DFT results

1. Na2EuScO4 (R-3m): r2SCAN meta-GGA (remark: the magnetic order is undecided) net spin moment 0.75 μB per atom
2. TiNi6Si (P4/mmm): r2SCAN meta-GGA net spin moment 0.00 μB per atom
3. MnNbV2O6 (R3): r2SCAN+rVV10 net spin moment 0.00 μB per atom
4. CaGa2P2 (P63/mmc): HSE06 hybrid DFT net spin moment 0.00 μB per atom
5. Zr10Pb3Bi5 (P-62m): r2SCAN meta-GGA net spin moment 0.00 μB per atom
6. ErPt2Si (Pnma): DFT (PBE) (remark: 4f moments left out) net spin moment 0.00 μB per atom
7. lithium osmate (R32): r2SCAN meta-GGA net spin moment 0.00 μB per atom
8. LuTi2B2O (Cmmm): DFT (PBE) net spin moment 0.00 μB per atom
9. SmAsTe (Pnma): r2SCAN meta-GGA (remark: 4f moments left out) net spin moment 0.00 μB per atom
10. LiMgGeSe3 (P-31m): HSEsol net spin moment 0.00 μB per atom
11. Tl2PdF4 (I4/mmm): r2SCAN meta-GGA net spin moment 0.00 μB per atom
12. chromium(III) fluoride (Pnma): r2SCAN+U net spin moment 0.00 μB per atom